With r²SCAN+U, we obtain for MgCr2O4 [Cmcm] a rms displacement at 298 K (Mg, a) of 0.069 Å, a rms displacement at 298 K (Mg, b) of 0.072 Å, a rms displacement at 298 K (Mg, c) of 0.120 Å, a rms displacement at 298 K (Cr, a) of 0.054 Å, a rms displacement at 298 K (Cr, b) of 0.051 Å and a rms displacement at 298 K (Cr, c) of 0.054 Å.
Calculations on Ti2Zr3Pb5O15 [Cmm2, No. 35] with r2SCAN yield a volume of 14 Å³ per atom.